[RPBE//rev-vdW-DF2] *CH3OH → *CH3O + *H on CH2CHCHCH2*-precovered Ru(0001), 2.0 CH2CHCHCH2* nm⁻², slab cell with a surface area of 1.02 nm²: reverse activation barrier from the separately adsorbed products = 1.19 eV